Computed values

HSE06 hybrid DFT run on W2Mo2Co (Cm, monoclinic) finished: density of states within about 0.2 eV of the Fermi level = 0.500 states/eV per atom, spin polarisation near the Fermi level = -0.61 %, largest spin moment on one atom = 2.114 μB
DFT (PBEsol) run on Sc2Cu2In (P4/mbm, tetragonal) finished: density of states within about 0.2 eV of the Fermi level = 0.740 states/eV per atom
vdW-DF-C09 run on YPt2Cu2(100) surface (I4/mmm, tetragonal), 5.6 Å film (remark: doubtful) finished: density of states within about 0.2 eV of the Fermi level = 0.321 states/eV per atom
rVV10 run on TaPtS2Se2 (Cm, monoclinic), two-dimensional structure, 1 layer finished: density of states within about 0.2 eV of the Fermi level = 0.694 states/eV per atom